Computed values

HSE06 on r²SCAN geometries predicts that an In atom (neighbours O at 2.05, 2.05, 2.06, 2.18 and 2.34 Å; nearest metal Ga at 3.10 Å; 2.48 Å from the defect) at an O vacancy holding one H (charge 0; as H on metal; the missing O was bonded to 2 In and 1 Ga; nearest metals Ga at 2.1 Å, Ga at 2.3 Å, In at 2.5 Å, In at 2.7 Å and In at 3.4 Å) in amorphous InGaZnO4 (remark: not checked against measurements; a learned potential made the glass; it may ionize in a larger cell; this method's Ga and In couplings were 30 to 70% too small in two measured radicals; the isotropic part lacks core polarization; this form is never the stable one in HSE06) has an A_iso(¹¹⁵In) of 106 MHz, a principal value of A(¹¹⁵In) with the smallest magnitude of 103 MHz, an intermediate-magnitude principal value of the ¹¹⁵In hyperfine tensor of 103 MHz and a principal hyperfine parameter Aii of ¹¹⁵In (largest in magnitude) of 112 MHz. r²SCAN+rVV10 predicts that initially bare Mo(110), after adsorbing 14.3 N per nm² (0.84 nm² cell) (remark: a rebuilt layer, which a real surface needn't reach; from a provisional projection) has an ICOHP_avg before modification (unbroken backbonds to Mo neighbors, lifted surface Mo coordinated to 3 added N) of -2.23 eV and a mean ICOHP of unbroken backbonds to Mo after surface modification (lifted surface Mo bound to 3 of the added N atoms) of -1.26 eV. scalar-relativistic CCSD(T) predicts that a two-atom system of uncharged Mo and Re in free space (lowest electronic state found, relative to the separated-atom limit) (remark: not checked against measurements) has a potential energy of interaction with the atoms 0.4 Å apart of 7222.2 eV, a potential energy of interaction with the atoms 0.45 Å apart of 5043.7 eV, a potential energy of interaction with the atoms 0.5 Å apart of 3549.4 eV, a potential energy of interaction with the atoms 0.6 Å apart of 1886.1 eV, a potential energy of interaction with the atoms 0.7 Å apart of 1078.4 eV and a potential energy of interaction with the atoms 0.8 Å apart of 632.1 eV. B3LYP-D4/C-PCM predicts that the second transition state in the aqueous cleavage of the Si-Si bond of Si(SiH3)2(OH)-SiH3 (a cluster model of silicon) by HF (3 further explicit waters, etchant at 1 mol/L, associative path; at this point: Si-Si breaks and 2 H transfers) has an interatomic distance r(Si-Si) for the bond to the departing group of 3.730 Å and a modulus of the imaginary frequency ωi of 52 cm⁻¹. r2SCAN predicts that the tetragonal P42/nmc phase of ZrO2 with Ca on 3.12% of the cation sublattice, 1.56% of O sites vacant for charge compensation and a further 3.12% vacant without compensation (zero stress, one Zr31CaO61 special quasirandom structure (SQS)) (remark: not checked against measurements) has a one third of the trace of the optical dielectric tensor of 5.47. LAK on r²SCAN geometries predicts that an O atom (bonded to 4 In; 3.06 Å from the defect) at an O vacancy holding two H (charge +2; as one H on metal and a hydroxyl; the missing O was bonded to 3 In; nearest metals In at 2.1 Å, In at 2.5 Å, Zn at 2.8 Å, In at 2.9 Å and Zn at 3.4 Å) in a-InGaZnO (In:Ga:Zn = 4:2:3) (remark: such values missed their lab check; a learned potential made the glass) has an electric quadrupole coupling constant C_Q of the O-17 nucleus of 1.96 MHz. transition-state theory on rev-vdW-DF2//r²SCAN+rVV10 gives the reaction O-H* + Mo(cht)(CO)3 → O-Mo(CO)3(cht·H)* (Mo(cht)(CO)3 = tricarbonyl(cycloheptatriene)molybdenum) on amorphous Ta2O5 with 4.7 OH per nm² (1.27 nm² cell, gas at 10 Pa) (remark: this method missed its lab check on sticking probabilities; one patch of a glass that a learned potential made; the saddle may be that of another motion; the slab has a lower form; with estimated vibrations) an Arrhenius activation energy of the surface reaction starting from the adsorbed state at 250 °C of 1.14 eV, a log10 of the rate constant from the adsorbed state in s⁻¹ at 250 °C of 1.8, a log10 of the backward rate constant (s⁻¹) at 250 °C of 6.0 and a base-10 logarithm of the per-site forward rate in s⁻¹ at 250 °C, assuming no reverse reaction of -2.1. ωB97M(2)//PBE0-D3(BJ) predicts that the gas-phase reaction Ti(NMe2)3(OMe) → Ti(NMe2)3 + OMe (remark: not checked against measurements) has a bond strength as the dissociation enthalpy at T = 298 K of 444.8 kJ mol⁻¹.